DFT results

reaction 1/2 [RhCl(PF3)2]2(g) → Rh(s) + 2 PF3(g) + 1/2 Cl2(g); rev-vdW-DF2 (remark: this method missed its lab check, putting depositions too far uphill); ZPE-uncorrected reaction energy (electronic energies only): 1.91 eV; reaction Gibbs energy at 200 °C with all gaseous species at partial pressures of 1 bar: 0.26 eV; reaction Gibbs energy at 300 °C with all gaseous species at partial pressures of 1 bar: -0.05 eV; reaction Gibbs energy at 400 °C with all gaseous species at partial pressures of 1 bar: -0.36 eV
reaction Co(acac)3(g) + Al(CH3)3(g) → CoAl(s) + 4 CH3CCH(g) + 6 CO(g) + 7 H2(g), acac: acetylacetonate; r2SCAN+rVV10//rev-vdW-DF2 (remark: this method missed its lab check, putting depositions too far uphill); ZPE-uncorrected reaction energy (electronic energies only): 18.72 eV; reaction Gibbs energy at 200 °C with all gaseous species at partial pressures of 1 bar: 6.28 eV; reaction Gibbs energy at 300 °C with all gaseous species at partial pressures of 1 bar: 4.12 eV; reaction Gibbs energy at 400 °C with all gaseous species at partial pressures of 1 bar: 1.96 eV